Computed values

We ran rVV10 on GaAl5In2TeSe3S4 in Cm, monoclinic and found that its mixing energy relative to In2Al5GaTe4S4 and In2Al5GaSe4S4 in the Cm structure is 0.590 meV/atom.